First-principles data

According to transition-state theory on optB88-vdW//r²SCAN+rVV10, the reaction HfCp(NMe2)3 → Hf(C5H5)(NMe2)2* + NMe2* (HfCp(NMe2)3 = (cyclopentadienyl)tris(dimethylamido)hafnium) at a full inhibitor layer of 1-octanethiol (bound by OctSH → C8H17S* + ½ H2; 6.1 per nm²), less one molecule per cell, on clean W(110) surface (1.48 nm² supercell, gas pressure 10 Pa) (remark: not checked against measurements; from a constrained structure, not a true saddle; the final products' energy is unknown; the inhibitors move aside, over an unknown barrier; with estimated vibrations) has a common logarithm of the net per-site reaction rate in s⁻¹ at 150 °C, competition from other reactions ignored of -112.0, a common logarithm of the net per-site reaction rate in s⁻¹ at 250 °C, competition from other reactions ignored of -91.9 and a common logarithm of the net per-site reaction rate in s⁻¹ at 350 °C, competition from other reactions ignored of -78.3.
According to HSE06-D3(BJ)//r²SCAN+rVV10, the reaction Ru(EtCp)* + H2 → RuH(EtCp)* + H* (with that H on an atom that held the fragment) on amorphous Si3N4 with 4.3 NH2 and 4.3 NH per nm², carrying the product of N-H* + Ru(EtCp)(NC4H4) → N-Ru(EtCp)* + pyrrole (1.16 nm² cell) (remark: not checked against measurements; its edge-sharing tetrahedra may be unusually reactive; one patch of a glass that a learned potential made; the precursor's own reaction is doubtful; the slab has a lower form) has an E(adsorbed products) − E(separated reactants) of -0.38 eV.
At the r²SCAN+rVV10 level, the reaction O-H* + MoO2Cl2 → O-MoO2Cl* + HCl at a full inhibitor layer of (dimethylamino)dimethyl(3,3,3-trifluoropropyl)silane (bound by SiMe2(C2H4CF3)(NMe2) + H* → SiC5H10F3* + C2H7N; 1.8 per nm²), less one molecule per cell, on amorphous Al2O3 with 7.2 OH/nm² (supercell area of 1.11 nm²) (remark: not checked against measurements; one patch of a glass that a learned potential made; the slab has a lower form) shows a saddle-point energy relative to the isolated reactants of -0.67 eV, a barrier height measured from the adsorbed state of 0.85 eV, an E(adsorbed products) − E(separated reactants) of -0.90 eV and a net reaction energy with reactants and products at infinite separation of -0.72 eV.
At the transition-state theory on optB88-vdW//r²SCAN+rVV10 level, tris(dimethylamino)silane adsorbed on a full inhibitor layer of butanethiol (bound by BuSH → C4H9S* + ½ H2; 5.7 per nm²), less one molecule per cell, on clean Ru(0001) surface (supercell area of 1.57 nm²) (remark: not checked against measurements; with estimated vibrations) shows a log10 of the first-order rate constant for molecular desorption in s⁻¹ at 150 °C of 9.9, a log10 of the first-order rate constant for molecular desorption in s⁻¹ at 250 °C of 11.5 and a log10 of the first-order rate constant for molecular desorption in s⁻¹ at 350 °C of 12.6.